Calculated properties

HISS+SOC predicts that tetragonal BaGePRu2 (space group I4mm, No. 107) has a calculated band gap of 0.00 eV.